PBEsol run on MgZr3Ir2NiZn2 (Amm2) finished: Debye characteristic temperature from elastic data = 295.3 K